DFT results

compound  symmetry  case  experimental value  method  remark  result
SnPtS4  C2/m  -  -  rev-vdW-DF2  -  volume per atom 21.1 Å³/atom
Mo4SSe7  Cm  -  -  PBEsol  -  computed E$_g$^dir 1.322 eV
titanium orthosilicate (TiSiO$_4$)  Cmmm, #65  (010) facet, 12.5 Å film  -  MACE-MPA-0+D3(BJ) (machine-learned potential)  -  γ$_{surf}$ 1.11 J/m²
Fe  Im-3m  -  ordered moment = 2.2 μB (for Fe, polarized neutron diffraction)  LDA  -  DOS near E$_F$ (about ±0.2 eV) 1.044 states/eV per atom; ⟨v$_F$⟩ 4.200 10⁵ m/s; largest single-site spin moment (m$_{max}$) 1.926 μB
TaNbWC$_3$  I4mm, #107  -  -  PBE  -  DOS near E$_F$ (about ±0.2 eV) 0.376 states/eV per atom
WMoC(001) surface  P2$_1$2$_1$2, #18  18.1 Å film  -  PBE  -  DOS near E$_F$ (about ±0.2 eV) 0.583 states/eV per atom
Fe2S3  R-3c  (0001) surface, 4.6 Å film  -  PBE  doubtful  electron work function 5.34 eV
Ru$_2$CoCuAl$_8$  P4/mmm, #123  -  -  r2SCAN  -  heat of formation -0.42 eV atom⁻¹
In$_2$Sb$_2$Se$_3$Te$_3$  Cm, #8  two-dimensional (2D) nanosheet, 2 layers  -  PBE+D3(BJ)  doubtful  E$_{vac}$ − E$_{VBM}$ 5.36 eV
Ta$_2$W$_2$Mo(010) surface  Fmm2, #42  6.8 Å film  -  PBEsol  -  avg. NN distance r$_{NN}$ 2.711 Å; geometric slab thickness excluding atomic radii 4.619 Å; closest atom–atom distance 2.675 Å
wurtzite aluminum antimonide  -  -  AlSb (F-43m): density = 4.18 g/cm³ (solid at its melting point)  PBEsol  -  unit cell dimension a 4.348 Å; c-axis lattice parameter 7.160 Å; mass per unit volume 4.213 g/cc; avg. NN distance r$_{NN}$ 2.668 Å; average nearest-neighbor distance around Sb (CN = 4) 2.670 Å
TiNbSi$_2$  Immm, #71  -  -  SevenNet-l3i5 (machine-learned potential)  -  bulk modulus K 146 GPa
In$_3$Ga$_2$AlN$_6$  Cm, #8  neutral gallium on the indium site (site 1 of 3), 36-atom cell, from the pure elements  -  PBEsol  -  defect formation enthalpy ΔH$_f$ -1.37 eV
WSn$_3$S$_8$  R-3m, #166  -  -  PBE  -  unit cell dimension a 7.510 Å; c-axis lattice parameter 17.87 Å
Ni2In3  P-3m1  -  -  PBE  -  DOS near E$_F$ (about ±0.2 eV) 0.357 states/eV per atom
froodite (Bi$_2$Pd)  -  (010) facet, 8.7 Å film  -  PBE  -  electron work function 4.18 eV
nickel hydride (NiH)  Fm-3m, #225  (110) facet, 6.5 Å film  -  r2SCAN  -  computed E$_{gap}$ 0.00 eV
Ca4SeS3O12  Pm  -  -  r2SCAN  doubtful: it includes the strain energy of another functional's geometry  enthalpy of mixing ΔH$_{mix}$ from the Pnma end members CaSeO$_3$ and CaSO$_3$ 3.921 meV/atom
ordered Hf$_{0.5}$Ti$_{0.5}$O$_2$(100) surface  Pmma, #51  5.8 Å film  -  PBEsol  -  computed E$_g$^dir 2.568 eV
ordered InP$_{0.6}$Sb$_{0.4}$  Cm, #8  -  -  PET-MAD-S 1.6 (machine-learned potential)  -  volume per atom 29.1 Å³/atom
MgCuAl$_2$(010) surface  Cmcm, #63  4.6 Å film  -  PBE+D3  -  electron work function 3.74 eV
YInAlN$_3$  Cm, #8  -  -  PBE  -  heat of formation -0.85 eV atom⁻¹
2H-silicon carbide(10-10) surface  -  13.3 Å film, hydrogen-capped  -  PBEsol  -  E$_{vac}$ − E$_{VBM}$ 4.92 eV
HfWCN  P3m1, #156  neutral nitrogen-site vacancy, 36-atom cell, from the pure elements  -  PBE  -  defect formation enthalpy ΔH$_f$ 3.45 eV